Simulation summary

With r2SCAN+rVV10, we obtain for Na3Nd2AcTe6 [C2/m] a hole effective mass mh* normal to the (001) plane of 0.50 m_e, an effective mass of holes in the a direction of 1.4 m_e and a mh* along b of 1.4 m_e.

With r2SCAN+rVV10, we obtain for Ag3TiS4 [P-43m] a volume-normalized absorption cross section of a small nanosphere in water (400–700 nm) of 3.7 μm²/μm³ and a volume-normalized absorption cross section of a small nanosphere in water (700–1350 nm) of 3.0 μm²/μm³.